Calculated properties

Formula & Symmetry & Case & Method & Remark & Result \\
\hline
ScGaNb$_2$O$_8$ & P$\bar{1}$, #2 & - & DFT (r2SCAN) & - & volume per atom 11.2 Å³/atom \\
Hg$_2$NiTeO$_6$ & R$\bar{3}$, #148 & neutral O vacancy defect (VO), cell size N$_{atoms}$ = 40 & r²SCAN+rVV10 & not the ground state & net spin magnetic moment per cell 8 Bohr magnetons; highest spin moment of any atom 1.704 Bohr magnetons \\
Cr$_2$WMoN$_4$ & P$\bar{6}$m2, #187 & - & DFT-PBEsol & - & unit-cell parameter a 2.793 Å; c-axis lattice parameter 10.65 Å; calculated density 10.15 g/cm³; average distance from each atom to its closest neighbor 2.071 Å; shortest interatomic distance 2.039 Å \\
Zr3Ti3Ge2Si & P-62m & (10-10) surface, 12.1 Å film & DFT (r2SCAN) & - & D(E) averaged from about 0.2 eV below to about 0.2 eV above E$_F$ 0.828 states/eV per atom \\
Li$_2$TlBiCl$_6$ & R$\bar{3}$, #148 & Na substitutional on Li (NaLi), 1 in every 6 substituted & DFT-PBEsol & - & substitutional energy 0.10 eV \\
Sr$_2$SeBr$_2$ & R$\bar{3}$m, #166 & - & rVV10 & - & C13 13.89 GPa; C33 26.43 GPa; C44 9.40 GPa; ν$_{VRH}$ 0.280 \\
VRh7 & Fm-3m & neutral Rh vacancy (next to 10 Rh and 2 V), 32-atom cell, Rh-rich & SCAN+rVV10 & doubtful: it includes the strain energy of another functional's geometry & formation enthalpy 2.47 eV \\
La2AuGe & P4/mmm & - & DFT (r2SCAN) & - & D(E) averaged from about 0.4 eV below to about 0.4 eV above E$_F$ 0.758 states/eV per atom \\
scheelite-type UGeO$_4$ & - & (001)-oriented surface, 11.0 Å thick & PBEsol+SOC & - & net magnetization 0.27 μ_B/atom \\
MgPtSn & P$\bar{6}$2m, #189 & - & PET-OMat-S (machine-learned potential) & - & lowest q = 0 optical phonon frequency ν$_{opt}$ (minus sign if imaginary) 58.36 cm⁻¹ \\
RbNa2Au3BiSb & R3m & - & hybrid DFT (HSE06) & - & alloy formation enthalpy from the R$\bar{3}$m parent compounds RbNa$_2$Au$_3$Bi$_2$ and RbNa$_2$Au$_3$Sb$_2$ 1.118 meV per atom \\
Ti$_5$Ni$_7$ & P$\bar{3}$m1, #164 & - & DFT (r2SCAN) & - & ΔH$_f$ -0.34 eV/atom \\
YBiO$_2$Se & Cmcm, #63 & - & HSE03+SOC & - & computed electronic band gap 1.87 eV \\
GeSi$_4$C$_4$Sn & Cm, #8 & Ga substitutional on Ge (GaGe), 1 in every 5 substituted & DFT-PBEsol & - & D(E) averaged from about 0.4 eV below to about 0.4 eV above E$_F$ 0.095 states/eV per atom \\
Co$_2$WSiGe & Cmcm, #63 & - & hybrid DFT (HSE06) & - & D(E) averaged from about 0.4 eV below to about 0.4 eV above E$_F$ 0.437 states/eV per atom; G$_H$ 74.19 GPa; isotropic Young's modulus in the Voigt–Reuss–Hill (VRH) scheme 201.6 GPa; maximum phonon frequency at Γ (simulation cell) 508.1 cm⁻¹; alloy formation enthalpy from the I4/mmm parent compounds Co$_2$WSi$_2$ and Co$_2$WGe$_2$ 8.499 meV per atom; ν$_{VRH}$ 0.359 \\
Cs2OsCl5Br & I4mm & - & SevenNet-l3i5 (machine-learned potential) & without LO-TO splitting & highest-frequency Γ mode without LO–TO splitting 299 cm⁻¹ \\
Ge4C & R-3m & (11-20) surface, 7.4 Å film & vdW-DF2 & - & computed electronic band gap 0.00 eV \\
MgMnSe$_2$O$_8$ & I$\bar{4}$m2, #119 & neutral O vacancy defect (VO) (site 2 of 2), cell size N$_{atoms}$ = 36 & DD-r²SCANH & - & computed maximum gap around the Fermi energy 4.801 eV; computed E$_{gap}$ (HOMO-LUMO) 4.801 eV; net spin magnetic moment per cell 15 Bohr magnetons; highest spin moment of any atom 4.653 Bohr magnetons \\
V2MoO6 & P42/mnm & - & PET-OMat-S (machine-learned potential) & doubtful: it relaxed to a cell whose proportions differ from the given one's by over 8% & lowest q = 0 optical phonon frequency ν$_{opt}$ (minus sign if imaginary) 137.3 cm⁻¹ \\
Y$_4$RuIr & C2/c, #15 & - & DFT-PBEsol & - & D(E) averaged from about 0.4 eV below to about 0.4 eV above E$_F$ 0.819 states/eV per atom \\
In$_3$Ga$_2$P$_2$As$_3$ & C2, #5 & - & DFT (r2SCAN) & - & unit-cell parameter a 5.836 Å; cell parameter along the b axis 29.41 Å; c-axis lattice parameter 4.122 Å; calculated density 5.110 g/cm³; average distance from each atom to its closest neighbor 2.510 Å; mean Ga–neighbor distance (4 nearest neighbors) 2.466 Å \\
Sr$_2$Ir$_2$GaSi & P4mm, #99 & - & DFT (r2SCAN) & - & volume per atom 23.3 Å³/atom \\
U2BiN2 & I4/mmm & - & PBEsol+SOC & - & net magnetization 0.50 μ_B/atom \\
ScBiO$_4$ & Cmmm, #65 & - & hybrid DFT (HSE06) & doubtful & computed maximum gap around the Fermi energy 1.933 eV \\